First-principles data

| compound | case | functional | remark | ¹⁷O quadrupole coupling constant (C_Q) [MHz] |
|---|---|---|---|---|
| amorphous In-Ga oxide (In:Ga = 2:1) | O atom (bonded to 2 In and 2 Ga; to 3 In and 2 Ga without the defect; 3.27 Å from the defect) at an O vacancy holding two H (charge +2; as one H on metal and a hydroxyl; the missing O was bonded to 2 In and 2 Ga; nearest metals Ga at 1.8 Å, Ga at 1.9 Å, In at 2.7 Å, In at 3.2 Å and Ga at 3.5 Å) | LAK on r2SCAN geometries | such values missed their lab check; a learned potential made the glass; includes a lasting rearrangement of the glass | 2.94 |
| amorphous In-Zn mixed oxide with a molar In-to-Zn ratio of 1:1 | O atom (bonded to 3 In and 1 Zn; 3.64 Å from the defect) at an O vacancy with one H 4.2 Å away (charge +1; as H on metal; the missing O was bonded to 3 In and 1 Zn; the metals nearest to the vacant site are In at 2.0 Å, In at 2.3 Å, In at 2.5 Å, Zn at 2.6 Å and Zn at 2.6 Å) | LAK on r2SCAN geometries | such values missed their lab check; a learned potential made the glass | 1.83 |